Simulation summary

According to DD-r²SCAN, Bi on Ti's site in anatase TiO2 in I41/amd (net spin 1 μB at charge 0 and 0 μB at charge -1) (remark: one charge is never the lowest (negative U)) has a (0/-1) CTL above the VBM of 2.53 eV and a (0/-1) CTL below the CBM of 1.44 eV.
According to DD-r²SCAN, a vanadium-for-B substitution in zinc-blende BAs (most favourable atomic arrangement for each defect charge) (remark: not checked against measurements) has a (0/-1) CTL above the VBM of 1.60 eV, a dε(0/-1)/dP, referenced to the VBM of -35 meV/GPa and a pressure coefficient of the (0/-1) transition level relative to the conduction band, as depth below the CBM of 29 meV/GPa.
At the r2SCAN level, Si on the C site next to a Mg-for-Si substitution (SiC–MgSi) in 4H-SiC (quasi-cubic (k) C and Si sites, total magnetic moment 1 μ_B for q = +1 and 0 μ_B for q = 0, metastable configuration for q = +1) (remark: one charge is never the lowest (negative U); this method missed its lab check) shows a (+1/0) CTL above the VBM of 0.22 eV and a (+1/0) CTL below the CBM of 2.39 eV.
At the r²SCAN+rVV10 with HSE06 band edges level, a P-for-Mg substitution (PMg) in ordered Mg<sub>0.75</sub>Cd<sub>0.25</sub>Te in P-43m (alloy with an ordered atomic arrangement) (remark: spin-orbit coupling matters here, and is left out; a charge may not be stable; the host's gap may be too narrow) shows a (+2/+1) CTL above the VBM of 0.27 eV, a (+2/+1) CTL below the CBM of 2.48 eV, a (-1/-2) CTL above the VBM of 2.46 eV and a (-1/-2) CTL below the CBM of 0.29 eV.
According to HISS, S at a substitutional site next to N at a substitutional site (SSi–NSi) in Si-I (overall spin moment 0 μB when the defect charge is +1, 1 μB when it is 0) (remark: depends on the cell's size; this method missed its lab check) has a (+1/0) CTL above the VBM of 1.36 eV and a (+1/0) CTL below the CBM of 0.06 eV.
According to dielectric-dependent range-separated hybrid r²SCAN, Bi substitutional at the Mo site of freestanding single-layer 2H-MoSe<sub>2</sub> (remark: such values missed their lab check) has a (+1/0) CTL above the VBM of 0.51 eV, a (+1/0) CTL below the CBM of 1.93 eV, a Fermi-level position of the +1/0 charge-state transition, with the vacuum level as zero of -5.48 eV, a (0/-1) CTL above the VBM of 1.30 eV, a (0/-1) CTL below the CBM of 1.14 eV and a Fermi-level position of the 0/-1 charge-state transition, with the vacuum level as zero of -4.69 eV.
At the HSE06 level, Cd on Zr's site in monoclinic ZrO2 in P21/c (net spin 1 μB at charge +1 and 0 μB at charge 0) (remark: the same atoms are lower as another defect; the host itself traps this carrier about as well) shows a (+1/0) CTL above the VBM of 0.66 eV and a (+1/0) CTL below the CBM of 4.63 eV.
At the dielectric-dependent range-separated hybrid r²SCAN level, intralayer Mo interstitial in free-standing monolayer 2H-WS<sub>2</sub> (remark: the same atoms are lower as another defect; such values missed their lab check) shows a (+1/0) CTL above the VBM of 0.56 eV, a (+1/0) CTL below the CBM of 2.37 eV, a Fermi-level position of the +1/0 charge-state transition, with the vacuum level as zero of -5.88 eV, a (0/-1) CTL above the VBM of 2.62 eV, a (0/-1) CTL below the CBM of 0.31 eV and a Fermi-level position of the 0/-1 charge-state transition, with the vacuum level as zero of -3.81 eV.
At the HSE06 level, a Sc monovacancy next to a N-for-O substitution (VSc–NO) in C-type Sc<sub>2</sub>O<sub>3</sub> (most favourable atomic arrangement for each defect charge) (remark: its two charges lie on unlike sites or axes; not checked against measurements) shows a (+4/+2) CTL above the VBM of 1.08 eV.
At the HSE06 on r²SCAN geometries level, interstitially incorporated Ir in amorphous Ga<sub>2</sub>O<sub>3</sub> (averaged over the lowest-energy site in each cell) (remark: not checked against measurements; a learned potential made the glass) shows a (+3/+1) CTL above the VBM of 2.43 eV.
According to r²SCAN with HSE06 band edges, an Ir-for-Ga substitution (IrGa) in CuAu-I Ga<sub>0.5</sub>Al<sub>0.5</sub>As (alloy with an ordered atomic arrangement) (remark: spin-orbit coupling matters here, and is left out; less sure for a partly filled d or f shell) has a (+1/0) CTL above the VBM of 0.69 eV, a (+1/0) CTL below the CBM of 1.16 eV, a (0/-1) CTL above the VBM of 1.07 eV and a (0/-1) CTL below the CBM of 0.77 eV.
At the r²SCAN+rVV10 with HSE06 band edges + a hydrogenic model with r²SCAN's band mass level, interstitial Ag in rhombohedral Sb2Te3 in R-3m (remark: an unsure finite-size correction; a lower state may be missing; spin-orbit coupling matters here, and is left out; less sure for a partly filled d or f shell; this method missed its lab check) shows a (+1/0) CTL above the VBM of 0.43 eV and a (+1/0) CTL below the CBM of 0.00 eV.